compound & space group & case & method & volume [Å³ per atom] \\
\hline
FeCo₂Ni & I4/mmm, No. 139 & - & r2SCAN & 11.0 \\
Zn₄SSe₃ & Amm2, No. 38 & - & r2SCAN & 21.9 \\
La₅Nb₂O₁₂ & C2/m, No. 12 & under uniaxial strain of +1.5% in the [100] direction & PBEsol & 15.3 \\
Zr₂Ru₃CoSi₂Ge & Amm2, No. 38 & - & PET-OMat-S (machine-learned potential) & 15.2 \\
Hf₂TiO₅ & Cmc2₁, No. 36 & - & MACE-MPA-0 (machine-learned potential) & 13.4 \\
AgAuB2O4 & C2 & - & MACE-MPA-0+D3(BJ) (machine-learned potential) & 12.9 \\
Sc3Al & Pm-3m & - & r2SCAN & 21.7 \\
PdAuGa₂ & P4/mmm, No. 123 & - & mBEEF & 15.3 \\
FeCo2Sn & P4/mmm & - & r2SCAN & 13.3 \\
Ba₂IrRuIn₄ & Amm2, No. 38 & - & PET-OMat-S (machine-learned potential) & 27.3 \\
W2Mn3Co & R-3m & - & PBEsol & 11.9 \\
CaIrPb₂ & Cmcm, No. 63 & under biaxial strain of -1% in the (001) plane & PET-OMAD-S (machine-learned potential) & 23.6 \\